Computed values

Within PBEsol on r2SCAN geometries, the model's 48 Mo atoms bonded to 14 Mo in the electrode in a stack of Al2O3 (amorphous) between the (110) faces of two molybdenum electrodes (remark: atoms' shifts narrowly missed their lab check; one small model of the interface; the stack has a lower, rebuilt form) is found to have a mean initial-state Mo 3d binding-energy shift (relative to the mean line inside the electrode) of -0.02 eV, a lowest initial-state Mo 3d binding-energy shift (relative to the mean line inside the electrode) of -0.09 eV and a highest initial-state Mo 3d binding-energy shift (relative to the mean line inside the electrode) of 0.03 eV.